Calculated properties

- [ReO2(C6H6O7)(OH)(H2O)](aq), octahedral, singlet, ligand bound by 1 alcohol O and 1 carboxyl O, protonated at carboxyl O ×2; ligand, in any protonation state: citrate: B3LYP-D4/C-PCM with 12 explicit outer waters (remark: a species may have a lower form) number of hydrogen bonds accepted from outer-sphere water molecules 4